Within GGA-PBEsol, Gd3ScN (Pm-3m) is found to have a density of electronic states g(E) within roughly 0.2 eV on either side of the Fermi level of 1.213 states/eV per atom, a degree of spin polarisation around E_F of -21.19 %, a VRH shear modulus G of 39.85 GPa, a VRH Young's modulus of 100.8 GPa, an elastic stiffness coefficient c11 of 118.1 GPa and an elastic stiffness coefficient c12 of 48.24 GPa.

cubic Rh7In (Fm-3m) was studied in TM, where its density of electronic states g(E) within roughly 0.2 eV on either side of the Fermi level equals 1.055 states/eV per atom.

Within GGA-PBEsol, Pd2AuIn (P4/mmm) is found to have a density of electronic states g(E) within roughly 0.2 eV on either side of the Fermi level of 0.179 states/eV per atom, a VRH shear modulus G of 61.28 GPa, a VRH Young's modulus of 163.8 GPa, an elastic stiffness coefficient c11 of 226.5 GPa, an elastic stiffness coefficient c12 of 128.4 GPa and an elastic stiffness coefficient c13 of 143.5 GPa.

Within LDA, L10 VRh (same cell size and shape as VPt) is found to have a density of electronic states g(E) within roughly 0.2 eV on either side of the Fermi level of 1.200 states/eV per atom, an average Fermi velocity of 4.395 10⁵ m/s and a largest on-site spin moment of 0.000 μ_B.

orthorhombic Hf2TaSn (Cmcm) was studied in rev-vdW-DF2, where its density of electronic states g(E) within roughly 0.2 eV on either side of the Fermi level equals 0.740 states/eV per atom.

tetragonal HfZr2Pd (P4/mmm) was studied in GGA-PBEsol, where its density of electronic states g(E) within roughly 0.2 eV on either side of the Fermi level equals 0.858 states/eV per atom, its average Fermi velocity equals 3.442 10⁵ m/s, its VRH shear modulus G equals 49.52 GPa, its VRH Young's modulus equals 131.4 GPa, its elastic stiffness coefficient c11 equals 201.3 GPa and its elastic stiffness coefficient c12 equals 77.90 GPa.

NbAl3 (Pm-3m) was studied in r²SCAN, where its density of electronic states g(E) within roughly 0.2 eV on either side of the Fermi level equals 0.501 states/eV per atom, its average Fermi velocity equals 5.578 10⁵ m/s, its directionally averaged bare plasma frequency equals 5.727 eV and its direction-averaged ρλ equals 9.868 10⁻¹⁶ Ω m².

Within HSE06, cubic MgYAuGa (F-43m) is found to have a density of electronic states g(E) within roughly 0.2 eV on either side of the Fermi level of 0.258 states/eV per atom and an average Fermi velocity of 10.59 10⁵ m/s.

rhombohedral HfCoNiSi3 (R3m) (6 GPa) was studied in HSE06, where its density of electronic states g(E) within roughly 0.2 eV on either side of the Fermi level equals 0.255 states/eV per atom.

fluorite-type PtSn2 was studied in GGA-PBEsol, where its density of electronic states g(E) within roughly 0.2 eV on either side of the Fermi level equals 0.348 states/eV per atom and its average Fermi velocity equals 8.784 10⁵ m/s.

Within LDA, rhombohedral SrAu4P2 (R-3m) is found to have a density of electronic states g(E) within roughly 0.2 eV on either side of the Fermi level of 0.222 states/eV per atom.

cubic CaCd3 (Pm-3m) (same cell size and shape as CaIn3) was studied in GGA-PBEsol, where its density of electronic states g(E) within roughly 0.2 eV on either side of the Fermi level equals 0.576 states/eV per atom, its average Fermi velocity equals 8.003 10⁵ m/s, its directionally averaged bare plasma frequency equals 7.307 eV and its direction-averaged ρλ equals 9.116 10⁻¹⁶ Ω m².

Mg2Zn3Te5 (I4/mmm) was studied in r²SCAN+D3(BJ)-ATM, where its density of electronic states g(E) within roughly 0.2 eV on either side of the Fermi level equals 0.300 states/eV per atom.

Within WC, rhombohedral GaSb (R-3m) is found to have a density of electronic states g(E) within roughly 0.2 eV on either side of the Fermi level of 0.050 states/eV per atom.

Within HISS+SOC, Mg2ScPd2 (C2/m) (-0.8% uniaxial strain along [001]) (remark: doubtful: it relaxed to a cell whose proportions differ from the given one's by over 8%) is found to have a density of electronic states g(E) within roughly 0.2 eV on either side of the Fermi level of 0.330 states/eV per atom, a strain energy per atom of 0.332 meV atom⁻¹ and a tension-positive uniaxial stress of -0.617 GPa.

hexagonal Mg4IrAgGe2 (P-6m2) was studied in r²SCAN+SOC, where its density of electronic states g(E) within roughly 0.2 eV on either side of the Fermi level equals 0.213 states/eV per atom.